orthorhombic Zr3AlC (space group Cmcm) / r2SCAN / formation energy: -0.68 eV per atom